We ran DFT (r2SCAN) on orthorhombic strontium cerium silver fluoride SrCeAg2F8 [Pmmm] and found that its hole mass (along c) is 8.5 m_e and its hole mass (along b) is 11 m_e.
When C2H5FeN2O2S [P21/c] is calculated with r2SCAN+rVV10, the hole mass (along a) is 2.5 m_e, the hole mass (along b) is 12 m_e and the hole mass (normal to the ab plane) is 16 m_e.
We ran DFT (r2SCAN) on rhombohedral potassium magnesium fluoride K4MgF6 [R-3c] and found that its hole mass (in the ab plane) is 37 m_e.
We ran r2SCAN+rVV10 on triclinic C13H14O4 [P-1] and found that its hole mass (at 12° from the normal to the ac plane) is 3.1 m_e, its hole mass (at 11° from a) is 11 m_e and its hole mass (at 5° from the normal to the ab plane) is 42 m_e.